Calculations on MnPdAl (P6₃/mmc, hexagonal) with r²SCAN yield an average volume per atom of 15 Å³ per atom. With r²SCAN, we obtain for Ca5SiAs2 (Ama2) an average volume per atom of 27 Å³ per atom. With GGA-PBE, we obtain for EuMgZn (Pnma, orthorhombic) an average volume per atom of 26 Å³ per atom. With r²SCAN, we obtain for Ba5PdCd2 (Fmmm) an average volume per atom of 42 Å³ per atom. Calculations on BaCoSi2O6 (P-421m) with r²SCAN+U yield an average volume per atom of 14 Å³ per atom. With r²SCAN, we obtain for ordered Ge₀.₅Si₀.₅O₂ (R3, rhombohedral) an average volume per atom of 19 Å³ per atom. With HSE, we obtain for BaBeO₂ (I-42d, tetragonal) an average volume per atom of 13 Å³ per atom. With GGA-PBE, we obtain for magnesium manganese silicate (Pc, monoclinic) an average volume per atom of 13 Å³ per atom. With r²SCAN, we obtain for Cu₃BS₃ (Cc, monoclinic) an average volume per atom of 15 Å³ per atom. With r²SCAN+rVV10, we obtain for RbNaTi₂O₅ (Cm, monoclinic) an average volume per atom of 15 Å³ per atom. With r²SCANh, we obtain for LiMo3Se3 (P-3) an average volume per atom of 21 Å³ per atom. With HSE, we obtain for BaAlSiH (P3m1) an average volume per atom of 21 Å³ per atom.